Computed values

We ran MACE-MPA-0 (machine-learned potential) on epsilon1-copper germanide (No. 59) (ε_[010] = +0.8%, uniaxial) and found that its energy relative to the unstrained cell is 0.265 meV/atom and its uniaxial stress, positive in tension is 0.812 GPa.
We ran r²SCAN on FeSc5Te4 (No. 87) (under 0.5 GPa pressure) and found that its volume is 24.6 Å³/atom.
We ran rVV10 on C2H10N2OSe3W (No. 14) and found that its bulk modulus is 20 GPa.
When VZrSnS6 (No. 156) is calculated with PET-OMat-S+D3(BJ) (machine-learned potential), the formation energy is -0.99 eV/atom.
We ran HSE06+D3 on C4Cl3CoO4Si (R3) and found that its volume is 20.0 Å³/atom.
We ran r²SCAN on GaIn4B2P7 (No. 44) and found that its longest distance from B to its first shell of neighbours is 2.205 Å.
When Al2NbZr3C2 (No. 156) is calculated with r²SCAN, the density of states within about 0.2 eV of the Fermi level is 0.364 states/eV per atom.
When Hg2PdK2Cl8 (No. 12) (+3% biaxial strain in (100), no Poisson relaxation) is calculated with sX-LDA, the calculated band gap is 3.43 eV.
We ran DD-r²SCANH on C28H32CdO9 (No. 5) and found that its calculated band gap is 5.40 eV.
When Cs2YScSe4 (P-3m1) (+3.6% biaxial strain in the (11-20) plane, other dimensions held) is calculated with r²SCAN, the calculated band gap is 1.91 eV.
When TaFe3 (Pm-3m) is calculated with PBEsol, the volume is 11.9 Å³/atom.
When Ga2Cr5Ti (No. 115) (+3% strain along the [100] axis, no transverse cell relaxation) is calculated with r²SCAN, the shortest distance from Ti to its first shell of neighbours is 2.272 Å and the longest distance from Ti to its first shell of neighbours is 2.309 Å.